Calculated properties

Compound & Symmetry & Functional & Result \\
\hline
Zr$_8$Hf$_2$Sc & P$\bar{1}$, no. 2 & r²SCAN & shortest Sc–Hf distance 2.93 Å; shortest Hf–Zr distance 2.99 Å; Zr–Zr nearest-neighbor distance 3.01 Å \\
BaZn2GaSi & I4mm & r²SCAN & shortest Ga–Si distance 2.58 Å; shortest Zn–Si distance 2.60 Å; shortest Ba–Ga distance 3.39 Å \\
AlCrPa & C2/m, no. 12 & r²SCAN & shortest Pa–Cr distance 2.22 Å; shortest Cr–Al distance 2.57 Å \\
SnAgTi & P6$_3$/mmc, no. 194 & r²SCAN & shortest Ag–Sn distance 2.69 Å; Ti–Ti nearest-neighbor distance 3.05 Å \\
CaAl & I4/mmm & r²SCAN & Al–Al nearest-neighbor distance 2.75 Å; shortest Ca–Al distance 3.24 Å \\
Sn$_2$Cu$_2$Y & P2$_1$/m, no. 11 & r²SCAN & shortest Cu–Sn distance 2.50 Å; shortest Y–Cu distance 3.05 Å \\
Heusler AlTiFe$_2$ & - & r²SCAN & shortest Fe–Al distance 2.52 Å; shortest Fe–Ti distance 2.52 Å \\
ScNi2Ag & P4/mmm & r²SCAN & shortest Ni–Ag distance 2.67 Å; shortest Sc–Ni distance 2.67 Å \\
Tb3YS6 & R-3 & r2SCAN+rVV10 & shortest Y–S distance 2.67 Å; shortest Tb–S distance 2.71 Å \\
K2InUBr6 & C2/m & r2SCAN+U & shortest U–Br distance 2.92 Å; shortest In–Br distance 3.22 Å; shortest K–Br distance 3.30 Å \\
SnGaAgSe$_4$ & I$\bar{4}$, no. 82 & r2SCAN+rVV10 & shortest Ga–Se distance 2.41 Å; shortest Sn–Se distance 2.56 Å; shortest Ag–Se distance 2.64 Å \\
Ga$_2$Cu$_2$PdNiHf$_2$ & P$\bar{4}$m2, no. 115 & r²SCAN & shortest Hf–Cu distance 2.63 Å; shortest Hf–Ni distance 2.63 Å; shortest Cu–Ga distance 2.64 Å; shortest Ni–Ga distance 2.64 Å; shortest Pd–Ga distance 2.71 Å \\
Au$_6$MnMg & C2/m, no. 12 & r²SCAN & Au–Au nearest-neighbor distance 2.87 Å; shortest Mn–Au distance 2.88 Å; shortest Mg–Au distance 2.89 Å \\
Ru$_2$La$_2$Si & C2/c, no. 15 & r²SCAN & shortest Ru–Si distance 2.46 Å; shortest La–Ru distance 2.67 Å \\
InVRu$_2$ & P4/mmm, no. 123 & r²SCAN & shortest Ru–V distance 2.58 Å; shortest Ru–In distance 2.80 Å \\
Na$_{2}$Lu(CO$_{3}$)(PO$_{4}$) & P2$_{1}$/m & r²SCAN & shortest C–O distance 1.25 Å; shortest P–O distance 1.53 Å; shortest Lu–O distance 2.19 Å; shortest Na–O distance 2.24 Å \\
Rh$_4$Ba$_3$Sb$_4$ & Immm, no. 71 & r2SCAN+rVV10 & shortest Rh–Sb distance 2.60 Å; shortest Ba–Sb distance 3.42 Å \\
Ni4InSb & Cmcm & r²SCAN & Ni–Ni nearest-neighbor distance 2.42 Å; shortest Ni–Sb distance 2.55 Å; shortest Ni–In distance 2.64 Å \\
TiOBr & Pmmn & r2SCAN+U+rVV10 & shortest Ti–O distance 1.96 Å; shortest Ti–Br distance 2.56 Å \\
CoScB$_4$ & Pbam, no. 55 & r²SCAN & B–B nearest-neighbor distance 1.68 Å; shortest Co–B distance 2.12 Å; shortest Sc–B distance 2.46 Å \\
Sn$_4$Fe$_2$Y$_3$ & P$\bar{1}$, no. 2 & r²SCAN & Fe–Fe nearest-neighbor distance 2.48 Å; shortest Fe–Sn distance 2.58 Å; shortest Y–Fe distance 2.94 Å; shortest Y–Sn distance 3.15 Å \\
AgFrGeO$_3$ & C2/m, no. 12 & r²SCAN & shortest Ge–O distance 1.73 Å; shortest Ag–O distance 2.06 Å; shortest Fr–O distance 3.08 Å \\
La2PtGa & P21/m & r²SCAN & shortest Pt–Ga distance 2.85 Å; shortest La–Pt distance 3.04 Å \\
Ho$_3$Dy$_5$N$_8$ & R$\bar{3}$m, no. 166 & r²SCAN & shortest Ho–N distance 2.43 Å; shortest Dy–N distance 2.44 Å \\